DFT results

Q: What does DFT-LDA give for orthorhombic CoSc3C4 in Immm?
A: The density of states N(E) averaged over approximately EF ± 0.2 eV is 0.381 states/eV per atom.

Task: estimate the DFT (PBE) result for beta-brass (CuZn) in Pm-3m (at 7.5 GPa).
Answer: density of states N(E) averaged over approximately EF ± 0.2 eV 0.244 states/eV per atom, average Fermi velocity 13.53 10⁵ m/s, intraband plasma frequency ωp (isotropic average) 9.753 eV and directionally averaged resistivity–mean free path product 7.046 10⁻¹⁶ Ω m²

Task: estimate the DFT (PBE) result for hexagonal Ni6BSi2 in P-62m (+2.25% shear strain between [1-100] and [11-20]).
Answer: density of states N(E) averaged over approximately EF ± 0.2 eV 0.440 states/eV per atom, ΔE vs. the undeformed cell 1.372 meV atom⁻¹ and σ_shear 1.878 GPa

Q: What does DFT (PBE) give for tetragonal Ru2YP2 in I4/mmm (+2% uniaxial strain along [001])?
A: The density of states N(E) averaged over approximately EF ± 0.2 eV is 0.382 states/eV per atom, the ΔE vs. the undeformed cell is 3.461 meV atom⁻¹ and the uniaxial stress (+ tensile, − compressive) is 3.413 GPa.

Task: estimate the r2SCAN meta-GGA result for rhombohedral InPb in R-3m (on the lattice of HgIn).
Answer: density of states N(E) averaged over approximately EF ± 0.2 eV 0.485 states/eV per atom and average Fermi velocity 12.79 10⁵ m/s

Task: estimate the DFT (PBEsol) result for C54 TiSi2 (+2% uniaxial strain along [001]).
Answer: density of states N(E) averaged over approximately EF ± 0.2 eV 0.388 states/eV per atom

Task: estimate the PBE+D3(BJ) result for Cu2PbP2Cl2 in Fmm2.
Answer: density of states N(E) averaged over approximately EF ± 0.2 eV 0.431 states/eV per atom

Task: estimate the DFT-LDA result for Si2Ni in Fm-3m.
Answer: density of states N(E) averaged over approximately EF ± 0.2 eV 0.295 states/eV per atom and average Fermi velocity 6.775 10⁵ m/s

Task: estimate the DFT-LDA result for trigonal PdSe2 in P-3m1 (on the lattice of PdTe2).
Answer: density of states N(E) averaged over approximately EF ± 0.2 eV 0.438 states/eV per atom and average Fermi velocity 4.054 10⁵ m/s

Q: What does r2SCAN meta-GGA give for FePdNiPt in P4/mmm (+2.4% biaxial strain in the (001) plane, other dimensions held)?
A: The density of states N(E) averaged over approximately EF ± 0.2 eV is 0.591 states/eV per atom, the near-EF spin polarization is -47.92 % and the maximum spin magnetic moment on a single atom is 3.379 Bohr magnetons.

Task: estimate the SCAN result for hexagonal AlSc2 in P6_3/mmc.
Answer: density of states N(E) averaged over approximately EF ± 0.2 eV 1.133 states/eV per atom

Task: estimate the DFT (PBEsol) result for Co2PF in R-3m (at 4 GPa).
Answer: density of states N(E) averaged over approximately EF ± 0.2 eV 0.669 states/eV per atom and average Fermi velocity 2.781 10⁵ m/s